Computed values

| Crystal | Symmetry | System | Theory | Remark | Quadrupole coupling eQVzz/h of ¹⁷O [MHz] | Net spin on the atom (in its Voronoi cell) [electrons] |
|---|---|---|---|---|---|---|
| quartz (SiO2) | P3221 | complex of a hydrogen interstitial and nitrogen replacing oxygen, charge -1, spin 1/2, about C1 symmetry, nucleus: O with 2 Si at 1.60 to 1.69 Å, 2.87 Å from the atom with the most spin | r2SCAN on HSE06 geometries | this charge is never the stable one | -4.43 | 0.095 |
| monoclinic HfO2 | P21/c | molybdenum interstitial, charge -3, spin 1/2, about C1 symmetry, nucleus: O with 4 Hf at 2.17 to 2.28 Å and 1 Mo at 2.23 Å, 2.23 Å from the atom with the most spin | r2SCAN on HSE06 geometries | this charge is never the stable one | -1.42 | 0.029 |